Compound; Symmetry; Case; Theory; Result
Sc4O; P2/m; -; r2SCAN; "largest local moment 0.26 Bohr magnetons; saturation magnetic polarisation Js 0.00 T; abs((N_↑ − N_↓)/(N_↑ + N_↓)) at EF 0.00 %; FM stabilisation energy against the most favourable competing order -6 meV per magnetic atom"
Ti5ScN6(10-1) slab; C2/m; -; r2SCAN+rVV10; γ_surf 1.8 J/m^2
As2TeSe2; P2_1/c; -; an optimally tuned hybrid (PBE-based); "tuned short-range exact-exchange admixture 26.4 %; spatial spread of the Wannier orbital on which the hybrid functional is tuned 3.59 Å²"
CoAl2; Fd-3m; (110) surface, slab: large; r2SCAN; ΔE_O* (r2SCAN) -1.606 eV
Ta3C2(01-17) slab; P-3m1; -; r2SCAN; ΔE_F* (r2SCAN) -2.529 eV
Ga7Ca6O16; I-43d; -; r2SCAN; enthalpy of formation -2.5 eV per atom
LiSmO2; P21/c; neutral O vacancy, O-rich; r2SCAN; energy of formation 6.9 eV
InRuSc2; P4/mmm; -; r2SCAN; enthalpy of formation -0.7 eV per atom
ZrCO4; I41/amd; no spin; r2SCAN; calculated E_gap 4.7 eV
NbInO3; C2/m; -; r2SCAN; "mass density 5.01 g/cm^3; decomposition energy ΔEd (compound minus competing phases) 76 meV per atom; energy of cohesion 5.75 eV per atom"
Hf4BaN6; Cmcm; neutral nitrogen vacancy (VN); r2SCAN; net moment change per monovacancy (ΔM_vac) 0.00 Bohr magnetons
Nb4Tl4O13; Pmma; -; r2SCAN; enthalpy of formation -2.2 eV per atom